Simulation summary

Q: What does r2SCAN with semicore states give for an O atom (bonded to 3 In and 1 Zn at 2.09 to 2.19 Å) in a-InGaZnO$_4$ (cooling rate 270 K/ps) (quenched sample no. 7, free of defects) (remark: such values missed their lab check; a learned potential made the glass)?
A: The C_Q(¹⁷O) is 1.20 MHz.